Simulation summary

Formula & System & Method & Remark & Result \\
\hline
a-InZnO (In:Zn = 1:3) & Zn atom (bonded to 4 O at 1.87 to 2.07 Å), melt-quench model no. 4, without defects & r²SCAN & such values missed their lab check; a learned potential made the glass & ⁶⁷Zn NQCC (C_Q) -22.1 MHz; asymmetry parameter of the nuclear quadrupole interaction 0.88 \\
In-Ga-Zn oxide (amorphous, 1:1:2 metal atomic ratio) & Zn atom (bonded to 4 O; 2.26 Å from the defect) at interstitial H (charge -1; as a hydroxyl; nearest metals Zn at 2.3 Å, Zn at 2.4 Å, In at 2.5 Å, Ga at 2.6 Å and Ga at 2.8 Å) & HSE06 on r²SCAN geometries & such values missed their lab check; a learned potential made the glass; it may ionize in a larger cell; metals trap two of the electrons, and in HSE06 such forms are almost never as stable as charge +1 & ⁶⁷Zn NQCC (C_Q) -14.3 MHz \\